Simulation summary

crystal & symmetry & theory & elastic constant C44 [GPa] & Poisson's ratio (Hill average) & longitudinal speed of sound in a polycrystal [km/s] & transverse speed of sound in a polycrystal [km/s] & elastic Debye temperature [K] \\
\hline
tetragonal Na$_{2}$TlPO$_{4}$ & I-42m, #121 & SevenNet-l3i5 (machine-learned potential) & 16.31 & 0.344 & 3.858 & 1.880 & 253.3 \\